DFT results

According to r2SCAN+rVV10, a 4-atom In cluster on TiN(111), with a full layer of F in the places of the next N (unreacted with the surface) (remark: this method missed its lab check; an idealized termination) has a heaped or upright form energy, taken relative to the flat-lying form of 0.51 eV.
According to PBEsol on HSE06 geometries, Ge on Al's site next to Zr on Al's site in alpha-Al2O3 (R-3c) (charge +1, spin 1/2, about C3 symmetry, nucleus: Al with 6 O at 1.82 to 2.06 Å, 2.92 Å from the atom with the most spin, mean of 3 alike) (remark: this charge is never the stable one) has a ²⁷Al quadrupolar coupling constant of -3.68 MHz and a spin density integrated over the atom's Voronoi cell of 0.000 electrons.
According to rev-vdW-DF2, N2O adsorbed on Rh(111) precovered with 1.9 (EtCp) per nm² (1.57 nm² cell) has a minimum bond length from adsorbed-species nitrogen to surface rhodium of 1.99 Å, a minimum bond length from adsorbed-species oxygen to surface rhodium of 2.08 Å, a length of the N–N bond in the adsorbed state of 1.21 Å and a r(N–O) within the adsorbate of 1.38 Å.
At the harmonic transition-state theory on optB88-vdW//rev-vdW-DF2 level, the reaction AlH2(acac)* → AlH(acac)* + H* on Co(0001) (acac: acetylacetonate) (remark: the same calculation in rev-vdW-DF2 missed its lab check on barriers) shows a log10 of the site-normalized backward rate constant in s⁻¹ at unit coverages, 300 °C of 3.9 and a log10 of the reaction probability per gas-surface collision at 300 °C of 0.0.
At the r2SCAN+rVV10 level, the band of the O-H stretch of hydrogen-bonded OH bonded to Si (one mode per cell) at the reacting site before the step O-MoCl4* + BEt3 → O-MoEtCl3* + BEt2Cl (earlier: MoCl5 binds at O-H and loses Cl as HCl) on alpha-cristobalite SiO2 (101) surface carrying 4.9 × 10¹⁴ single silanols/cm² (1.6 nm² cell) (remark: not checked against measurements) shows an infrared intensity I⊥ (per cell, field perpendicular to the surface plane) of 79 km/mol.
At the HISS level, a technetium atom occupying a titanium lattice site in tetragonal SrTiO3 (net spin 1 μB at charge +2 and 2 μB at charge +1) (remark: depends on the cell's size; may include a distortion of the host itself) shows a configuration coordinate displacement ΔQ for the +2/+1 transition of 1.67 amu^½ Å and a maximum atomic displacement between charge states +2 and +1 of 0.11 Å.
According to HSE, a rhenium atom occupying an aluminum lattice site in monoclinic ordered In0.125Al0.875N (#8) (an ordered alloy, on the 4b site with 4 N neighbours at a mean 1.90 Å) (remark: spin-orbit coupling matters here, and is left out; less sure for a partly filled d or f shell; the host's gap may be too narrow) has a (3+/2+) triple donor level above the valence band of 0.66 eV, a (3+/2+) triple donor level below the conduction band of 3.88 eV, a (2+/+) double donor level above the valence band of 2.21 eV, a (2+/+) double donor level below the conduction band of 2.33 eV, a (+/0) donor level above the valence band of 3.13 eV and a (+/0) donor level below the conduction band of 1.41 eV.
According to r2SCAN ΔSCF on HSE06 geometries, an O atom (bonded to 1 H at 0.97 Å and 2 Hf at 2.13 to 2.18 Å; bonded to the added H; 4.4 Å into the amorphous HfO2 from the interface) at an O vacancy with added H (charge +3; 5.1 Å into the amorphous HfO2 from the interface) in a stack of non-crystalline HfO2 layer over a non-crystalline InGaZn4O7 underlayer (remark: atoms' shifts narrowly missed their lab check; one small model of the interface; includes a wider rearrangement of the stack; atoms move off their sites; the passivant doesn't stay bonded at the defect; the defect has rebonded away from its first site) has an O 1s chemical shift relative to the same atom in the absence of the defect of 2.52 eV.
At the r2SCAN+rVV10//rev-vdW-DF2 level, CH* decomposition to C* and H* over oxygen-covered Ir(111) (9.7 O adatoms per nm²) (1.03 nm² cell) (remark: the same calculation in rev-vdW-DF2 missed its lab check on clean surfaces' barriers; the layer rearranges into a higher form than its reference, and a lower one may exist; the barrier may be too high, as the path starts above the reactants' lowest state; the search may have missed a lower arrangement of the layer) shows an energy barrier for the surface reaction from the adsorbed initial state of 1.58 eV and a reverse activation barrier from the separately adsorbed products of 0.12 eV.
At the RPBE on r2SCAN geometries level, Si-for-Ru substitution in amorphous Ru50Ti50 (mean over sites) (remark: not checked against measurements; a learned potential made the glass) shows an E_sub with μ_Si and μ_Ru set to the bulk elements of -0.95 eV.
According to ωB97M-V//ωB97X-D3(BJ), the gas-phase dissociative electron attachment e⁻ + ZrH(iPr)3 → ZrH(iPr)2 + iPr⁻ (remark: not checked against measurements) has a thermochemical threshold at 0 K of 3.04 eV.
According to r2SCAN on HSE06 geometries, the complex formed by a molybdenum atom occupying an indium lattice site and a nitrogen atom occupying an oxygen lattice site in c-In2O3 (charge +1, spin 1/2, on the In site with 6 O at a mean 2.19 Å, about C1 symmetry, nucleus: In with 6 O at 2.12 to 2.24 Å, 3.95 Å from the atom with the most spin) has a NQCC of ¹¹⁵In of -118 MHz and a spin density integrated over the atom's Voronoi cell of 0.004 electrons.
At the ωB97M-V/SMD//B3LYP-D4 level, the aqueous cleavage of the Ti-O bond of Ti(OH)3-OTi(OH)3 (a cluster model of TiO2) by water (1 further explicit water, in pure water, hydrolysis) (remark: this method missed its lab check; the metal has fewer neighbors than in many solids, so may react far more easily than its film; the metal may hold too few waters; ωB97M-V's barriers on metals are below measured ones; forms with a further bridge, which can be much lower, were left out) shows a gas-phase electronic contribution to ΔG‡ at 25 °C of -17.5 kJ mol⁻¹, a solvation part of ΔG_act (continuum model, T = 25 °C) of 4.6 kJ mol⁻¹, a ZPE contribution to ΔG‡ at 25 °C of 11.2 kJ mol⁻¹, a thermal enthalpy contribution to ΔG‡ at 25 °C of -5.8 kJ mol⁻¹ and an entropic barrier −TΔS‡ at 25 °C of 51.2 kJ mol⁻¹.
At the r²SCAN level, a Ga atom (bonded to 5 O; 3.35 Å from the defect) at an O vacancy holding one H (charge -1; as H on metal; the missing O was bonded to 3 Ga; nearest metals Ga at 1.8 Å, Ga at 1.8 Å, Ga at 2.5 Å, Ga at 3.4 Å and Ga at 3.7 Å) in amorphous Ga-Zn mixed oxide with a molar Ga-to-Zn ratio of 5:1 (remark: not checked against measurements; a learned potential made the glass; metals trap two of the electrons; without the cell's charged background, about 0.2 eV higher per unit of positive charge; with the core hole its sign may differ) shows a Ga 1s XPS binding energy shift (initial-state approximation) referenced to the mean of all Ga sites in the defect-free film of -0.53 eV and a Ga 1s binding energy shift in the initial-state approximation, relative to the same atom without the defect of -0.55 eV.
At the r2SCAN+rVV10 level, Pca2₁ HfO2 with Sc on 9.38% and V on 9.38% of the cation sites (stress-free, one quasi-random Hf26Sc3V3O64 cell, single domain, axis 1 the long one and 3 along the polarization as counted from fluorite) (remark: not checked against measurements; functionals disagree widely) shows a piezoelectric stress coefficient e33 of -1.85 C/m2.
According to rev-vdW-DF2//r2SCAN+rVV10, the reaction O-H* + TiCl4 → O-TiCl3* + HCl (first ligand exchange) on GaN(0001) with a 3:1 OH:H2O termination of the top-layer Ga atoms (1.05 nm² cell) (remark: r2SCAN+rVV10 missed its lab check on barriers; a higher saddle may lie on the way; other bonds change too; the polar slab has an unscreened field; the saddle may be that of another motion) has a barrier height referenced to the adsorbed state of 1.34 eV, an ETS − E(separated reactants) of 0.08 eV, a reverse barrier height with respect to an intermediate of 1.45 eV and an overall activation energy, largest rise from any state to a later one, with desorption included of 1.34 eV.
According to PBE0-D3(BJ)/SMD//B3LYP-D4, the Ti–O cleavage reaction Ti(OH)3–OSi(OH)3 + H2O2 in water (titanium silicate cluster model, O–O bond unbroken) (3 further explicit waters, etchant at 1 mol/L, a path on which the metal first binds the new group) (remark: this method missed its lab check; the change with temperature is unreliable; the metal has fewer neighbors than in many solids, so may react far more easily than its film; the metal may hold too few waters; ωB97M-V's barriers on metals are below measured ones; forms with a further bridge, which can be much lower, were left out) has a log10 of the pseudo-first-order Eyring rate constant per bond in s⁻¹ at 80 °C and 1 mol/L etchant of 6.5.
At the DD-r2SCAN level, the complex formed by a silver atom occupying a zinc lattice site and a sodium atom occupying a zinc lattice site in B4 ZnO (in its lowest form at each charge) (remark: the pair may not be bound; not checked against measurements) shows a minimum principal component of the elastic dipole tensor, charge state -2, Fermi level at the valence band maximum (positive for expansion) of 9.9 eV, a middle eigenvalue of the elastic dipole tensor, charge state -2, EF at the valence band maximum (positive for lattice expansion) of 12.0 eV and a highest elastic dipole principal value for the defect with charge -2, Fermi level at the top of the valence band (expansion positive) of 12.2 eV.
According to HSE, a substitutional scandium atom in cubic diamond (C) (net spin 1 μB at charge 0 and 0 μB at charge -1) (remark: such values missed their lab check) has a Franck–Condon relaxation energy in charge state 0 after a vertical transition from charge state -1 of 0.50 eV, a SHR in charge state 0, from the geometry of charge state -1 of 15, an effective harmonic phonon energy of the q = 0 potential energy curve in the 0/-1 configuration coordinate diagram of 35 meV, a Franck–Condon relaxation energy in charge state -1 after a vertical transition from charge state 0 of 0.41 eV, a SHR in charge state -1, from the geometry of charge state 0 of 18 and an effective harmonic phonon energy of the q = -1 potential energy curve in the 0/-1 configuration coordinate diagram of 23 meV.
According to PBEsol ΔSCF on r2SCAN+rVV10 geometries, an Al atom (bonded to 3 C, and to O of the surface) of intact adsorbed AlMe3 on β-Si3N4(0001) slab terminated by 6.0 OH and 6.0 NH per square nanometer of surface (coverage 0.67 per nm²) (remark: its lab check passed, but had no case like this; the surface is metastable, as it has a lower form; its calibration, in a metal, may not carry over) has an Al 2p3/2 core-level binding energy (CLBE, from the surface's pre-adsorption vacuum level, aligned to one measured peak) of 77.80 eV.
According to transition-state theory on RPBE with r2SCAN+rVV10's prefactor, a single Ru adatom on C-covered Pt(111) (θ_C = 0.25 ML) (remark: not checked against measurements; the added element's arrangement is assumed) has a Γ_hop per path in the easiest direction at 25 °C of 1.4e-06 s⁻¹, a Γ_hop per path in the easiest direction at 100 °C of 0.0082 s⁻¹, a Γ_hop per path in the easiest direction at 250 °C of 160 s⁻¹ and a Γ_hop per path in the easiest direction at 400 °C of 37000 s⁻¹.
At the HSE06 on r2SCAN+rVV10 geometries level, a periodic anatase TiO2/SnO2 (001) heterostructure (5 and 1 cation planes in turn, stress-free) (remark: not checked against measurements) shows an energy relative to 0.833 anatase TiO2 + 0.167 rutile SnO2 of 79.5 meV per formula unit.
According to rev-vdW-DF2//r2SCAN+rVV10, the ligand transfer F* + CCl4 → Cl* + CFCl3, which hands Cl to a top Al atom (originally bonded to 5 F) on α-AlF3(01-12) at the pentacoordinated surface site (1.92 nm² cell) (remark: not checked against measurements) has a pre-reaction adsorption energy, negative for a bound state of -0.51 eV and a reaction energy from the separated reactants to the adsorbed products, before desorption of 0.08 eV.
According to RPBE, IrAl3 (P63/mmc) (Na3As-type structure, in tension along [10-10], other stresses relaxed) has a true stress at 11.2% elongation of 7.88 GPa, a true stress at 11.6% elongation of 7.86 GPa, a true stress at 11.9% elongation of 6.24 GPa and a true stress at 12.5% elongation of 4.44 GPa.